Calculated properties

We ran r2SCAN+rVV10 on a loss peak (mostly the O-H stretch of weakly hydrogen-bonded OH bonded to Si; the higher in wavenumber of 2 such) in the infrared difference spectrum (after less before, reacting groups only, field normal to the surface, 20 cm-1 line width) of the step O-H* + Hf(OMe)4 → O-Hf(OMe)3* + MeOH on α-cristobalite SiO$_2$(101) slab bearing 4.9 single silanols (≡Si-OH) per square nanometer of surface (supercell cross-section 1.6 nm²) (remark: such values missed their lab check in r2SCAN+rVV10; the product may have lower forms) and found that its harmonic wavenumber is 3773 cm-1.